DFT results

Compound & Space group & System & Theory & Result \\
\hline
Pt2ZnAu & C2/c & - & r²SCAN & mass density 17.57 g/cm3; average nearest-neighbour interatomic distance 2.682 Å; lattice parameter along the a axis 5.554 Å; b 11.01 Å; c lattice constant 4.855 Å; β (conventional cell) 123.8 deg \\
MgHg₃Zn₂Te₆ & P3m1, #156 & Ga atom occupying a Hg lattice site (site 1 of 3), 1 in every 9 substituted & PET-OMAD-S+D3(BJ) (machine-learned potential) & energy of substitution -0.33 eV \\
Cu₂Au₃Sn & P1, #1 & - & PET-OMAD-S (machine-learned potential) & E_f -0.03 eV/atom \\
MAX-phase Mo₂GaC & - & Mn atom occupying a Mo lattice site, 1 in every 16 substituted & PBEsol & near-Fermi-level density of states (DOS, window half-width ≈ 0.4 eV) 0.578 states/eV per atom; spin polarization near the Fermi level -0.74 %; net μ_spin per cell 2.331 μ_B; largest local magnetic moment (spin contribution) 2.099 μ_B \\
La₂Pd₂Cu & Immm, #71 & - & r²SCAN & elastic-constant Debye temperature T_D 175.2 K \\
Ga₂AlAsSe₃ & Cm, #8 & - & HSE12 & calculated minimum vertical band gap 1.698 eV \\
InGaNAs(110) & Pmc2₁, #26 & 16.4 Å thick film & PBEsol & ionization potential 5.09 eV \\
RbNaMgO₂(001) & C2/c, #15 & 6.9 Å thick film & SevenNet-l3i5 (machine-learned potential) & surface energy 0.61 J m⁻² \\
RbCrSe2 & P-3m1 & I substituting for Se, 1 in 18 & r²SCAN & lattice parameter along the a axis 3.879 Å; c lattice constant 7.859 Å; mean dopant–neighbour distance over the 3 closest atoms 2.928 Å; atomic volume change ΔΩ/Ω_0 2.368 % \\
YAsSe(010) & Pnma, #62 & 7.7 Å thick film & PET-OMAD-S+D3(BJ) (machine-learned potential) & surface energy 1.44 J m⁻² \\
NaAlSe2 & I4/mcm & (100) surface, 11.3 Å film & HSE06 & calculated minimum vertical band gap 3.306 eV \\
MnNi₃Ga₂(10-10) & P-3m1, #164 & 3.5 Å thick film & r²SCAN & E_vac − E_F 4.49 eV \\
MgMnAu₂(110) & Fm-3m, #225 & 4.5 Å thick film & HSE06 & net magnetic moment μ 1.16 μB per atom \\
NbWS₂Se₂ & Cm, #8 & - & rVV10 & near-Fermi-level density of states (DOS, window half-width ≈ 0.4 eV) 0.464 states/eV per atom \\
InSe₂ & - & neutral vacant In site in a sheet, calculated in a cell of 24 atoms & HSE06 & calculated largest eigenvalue gap in the neighborhood of the Fermi level 0.805 eV; calculated electronic gap between occupied and empty levels 0.000 eV \\
Ta₂Ge & I4/mcm, #140 & neutral N interstitial, calculated in a cell of 24 atoms & HISS & near-Fermi-level density of states (DOS, window half-width ≈ 0.4 eV) 0.415 states/eV per atom \\